First-principles data

bond-breaking step CCCCC* → CCC* + C2* on η2-CuAl(001) (b < c < a) terminated in Al/Cu / rev-vdW-DF2 (remark: not checked against measurements) / reaction energy (each species adsorbed separately): 1.25 eV
Pt(111): AlH2(acac)* -> AlH2* + acac*, acac: acetylacetonate / RPBE//rev-vdW-DF2 (remark: this method puts whole depositions too far uphill; a bond is so stretched that an adsorbate may be little more than its pieces) / reaction energy (each species adsorbed separately): -0.65 eV
cyclo[CH(SiI)CHCHCHCH]* → (Cp)* + SiI* on the Si/Ti-terminated C54-TiSi2(131) surface (axes a < b < c) / RPBE//rev-vdW-DF2 (remark: not checked against measurements) / reaction energy (each species adsorbed separately): -1.61 eV
otherwise H-covered Ge(111), reaction F* + H* → HF(g) (recombinative desorption) at two neighbouring top atoms (Ge-F and Ge-H), 1.25 nm² cell / RPBE//r²SCAN+rVV10 (remark: not checked against measurements) / reaction energy (to the separated products): 1.41 eV / reaction energy (to the adsorbed products, before desorption): 1.31 eV / desorption energy of the gaseous product: 0.11 eV
SiH4* + Br* → SiH3* + HBr* on Si-terminated TaSi2(10-12) with a Br precoverage of 7.9 per nm², A = 1.53 nm² / RPBE//rev-vdW-DF2 (remark: not checked against measurements; the surface itself rearranges; it may split as it lands; the layer rearranges into a higher form than its reference, and a lower one may exist; an adsorbed state may be short-lived; the layer has a lower arrangement that the search missed; may include a further rebuilding of the surface) / reaction energy (each species adsorbed separately): 0.51 eV
Al–ligand bond cleavage in adsorbed Al(CH3CH(CH2)CH3)3Cl yielding surface-bound Al(CH3CH(CH2)CH3)2Cl and CH3CH(CH2)CH3 fragments on Al-terminated Ni2Al3(10-11) / rev-vdW-DF2 (remark: this method puts whole depositions too far uphill) / reaction energy (each species adsorbed separately): -0.86 eV
bare TiN(111), ending in Ti, etch step CCl4(g) → CCl (on 3 Ti) + 3 Cl (each on 3 Ti) (CCl4 breaking its C-Cl bond), 0.93 nm² cell / RPBE//r²SCAN+rVV10 (remark: not checked against measurements; its electronic state is in doubt; r2SCAN+rVV10's magnetism here may be an artefact) / reaction energy (from the separated reactants to the product): -9.85 eV
the reaction CH3CH2OH* → CH2CH2OH* + H* on Rh(111) precovered with 9.9 F per nm², 1.01 nm² cell / RPBE//rev-vdW-DF2 (remark: not checked against measurements) / reaction energy (each species adsorbed separately): 1.14 eV
β-ZrF4(100) with one additional formula unit of ZrF4, ligand transfer F* + SiCl4 → Cl* + SiFCl3, which hands Cl to the added Zr atom (originally bonded to 6 F; already with 2 Cl in place of as many F), cell area 1.54 nm² / RPBE//r²SCAN+rVV10 (remark: not checked against measurements; the product has a lower form) / reaction energy (from the separated reactants to the separated products): 0.10 eV / desorption energy of the gaseous product: -1.23 eV
SiH3SiHSiH2* → SiH3SiH* + SiH2* on Co/Si-terminated CoSi2(110) / rev-vdW-DF2 (remark: not checked against measurements) / reaction energy (each species adsorbed separately): -0.67 eV
amorphous phase of LaAlO3, reaction Al-O + H2S → Al-SH + H-O of one molecule with one Al-O bond, single typical site, bond length 1.76 Å, target Al coordination: 4 O, leaving O coordination: 2 Al and 1 La, angles to the bond at O: 120°, 134° / rev-vdW-DF2 on r²SCAN+rVV10 geometries (remark: the same calculation in r2SCAN+rVV10 missed its lab check on reaction energies; a learned potential made the glass; other bonds change too; the search is unsure in glasses with a metal; the molecule falls apart with no barrier; the attacked bond doesn't fully break) / reaction energy (from the free gas and the empty glass, negative if favourable): 2.00 eV
reaction Hf(N(CH3)2)3(NH2)(Cp)* → Hf(N(CH3)2)3Cp(NH)* + H* on Hf/N-terminated HfN(100) / RPBE//rev-vdW-DF2 (remark: this method puts whole depositions too far uphill) / reaction energy (each species adsorbed separately): -0.98 eV